At the r2SCAN meta-GGA level, Eu3O16V4Y (C222, No. 21) shows a net spin moment of 0.75 μB/atom.

At the r2SCAN meta-GGA level, Ti4Fe3Rh (P4/mmm) shows a Rh magnetic moment of 0.11 μB.

According to r²SCAN+rVV10, LiYI3 (P21/m) has an average electron effective mass of 1.30 mₑ.

According to r²SCAN+U, Ca2CoO6Sb (P21/c, No. 14) has an elastic constant C46 of 20.4 GPa.